- AgBC4N4 (silver tetracyanoborate) (P-43m), substitutional Ru on the Ag site, 1 in every 4 substituted: OFR2 calculated largest energy gap near the Fermi level 1.742 eV, calculated electronic gap between occupied and empty levels 1.742 eV
- BaO2 (barium dioxide) (Cmce), substitutional S on the O site (site 1 of 2), 1 in every 16 substituted: PBEsol+D3 calculated largest energy gap near the Fermi level 2.597 eV, calculated electronic gap between occupied and empty levels 2.597 eV
- ecandrewsite (zinc metatitanate), substitutional Co on the Zn site, 1 in every 8 substituted: DFT (PBEsol) (remark: doubtful) calculated largest energy gap near the Fermi level 0.672 eV; vs measured: undoped ZnTiO3 (R-3): band gap 3.1 eV
- KLi6BiO6 (R-3m), Sb substituting for Bi, 1 in 4: DD-RSH-CAM calculated largest energy gap near the Fermi level 4.808 eV, calculated electronic gap between occupied and empty levels 4.808 eV
- CdI2-type silicon(IV) sulfide, substitutional Ir on the Si site, 1 in every 9 substituted: DD-r2SCANH calculated largest energy gap near the Fermi level 1.763 eV, calculated electronic gap between occupied and empty levels 0.408 eV, cell spin magnetic moment 1 μB, largest atomic spin magnetic moment 0.524 μB
- CsCl2 (I4/mmm), Sr substituting for Cs, 1 in 10: B1WC calculated largest energy gap near the Fermi level 2.233 eV, calculated electronic gap between occupied and empty levels 2.233 eV, cell spin magnetic moment 1 μB, largest atomic spin magnetic moment 0.393 μB
- Sr2ScO3Cl (P4/nmm), neutral vacant Cl site, periodic cell with 28 atoms: r2SCAN meta-GGA calculated largest energy gap near the Fermi level 2.365 eV, calculated electronic gap between occupied and empty levels 0.570 eV
- RbGd2CuS4 (Cmcm), substitutional Lu on the Gd site, 25% Lu doping: DD-PBE0 calculated largest energy gap near the Fermi level 1.694 eV, calculated electronic gap between occupied and empty levels 1.694 eV, cell spin magnetic moment 21 μB, largest atomic spin magnetic moment 6.831 μB